{"formula": "europium magnesium fluoride EuMgF₄", "sg": "Cmc2₁", "xc": "PBE", "density ρ [g/cm^3]": 4.98, "formation energy ΔEcp relative to the most competing phases [meV/atom]": 25, "cohesion energy [eV atom⁻¹]": 4.96, "measured": "EuMgF4 (Cmcm): density = 5.21 g/cm³ (X-ray density, X-ray powder diffraction)"}
{"formula": "CeB2", "sg": "P6/mmm", "xc": "PBE", "net magnetization [μB/atom]": 0.00}
{"formula": "UCoNi intermetallic", "sg": "Cmcm", "xc": "r2SCAN", "formation energy from the elements [eV atom⁻¹]": -0.15}
{"formula": "LiRhZn2", "sg": "Fm-3m", "xc": "r2SCAN", "B0 [GPa]": 117}